Computed values

DFT-LDA predicts that Cd5 Se2 Te3 [R3m] has an atomic volume of 31.1 Å³ per atom.
DFT (PBEsol) predicts that La4Se5S [P-1] has an effective mass of electrons of 0.65 m₀.